Computed values

Within r²SCAN, Y3GaSe2 (Immm) is found to have a lattice parameter a of 4.014 Å, a b of 5.820 Å, a c lattice constant of 12.66 Å, a ρ of 5.550 g/cm³, an average nearest-neighbor distance of 2.897 Å and a minimum first-shell distance around Se of 2.911 Å.